DFT results

| compound | case | method | DOS near E_F (about ±0.2 eV) [states/eV per atom] | spin polarization near the Fermi level [%] | maximum local spin moment [μ_B] |
|---|---|---|---|---|---|
| L21 SnFeRu2 (110) | 6.5 Å thick film | PBEsol | 1.081 | 10.52 | 2.961 |